fluorinated bixbyite In2O3(111), with 3.4 bridging F per nm², after adsorbing 0.6 HF per nm², reaction HF(g) → HF(surface, split or whole), 1.78 nm² cell
functional: rev-vdW-DF2//r2SCAN+rVV10
remark: not checked against measurements
ΔEr averaged over coverage from 0 to this value: -1.07 eV